Calculated properties

Within r2SCAN meta-GGA, TiTcAl6 intermetallic in #65 is found to have a volume of 14.9 Å³ per atom. Ac2GeTe7 in Cmm2 (wavelength: 633, thickness: 10) was studied in r2SCAN meta-GGA, where its least plasma energy over polarisations equals 0.65 eV, its width of the clear window above the lowest plasmon equals 0.00 eV, its reflectance at 633 nm equals 41 %, its plasmonic quality −ε1/ε2 at 633 nm equals 0.00, its lightness L* equals 67 and its redness a* equals 6. tantalum hydride (TaH) in #66 was studied in r2SCAN meta-GGA, where its lowest optical vibration equals 117 cm⁻¹, its highest vibration at Γ, without the longitudinal shift equals 1518 cm⁻¹ and its frequency of H with the other atoms held equals 1353 cm⁻¹. Within HSE06 hybrid DFT, HgScO2F in #47 is found to have a calculated band gap of 3.94 eV.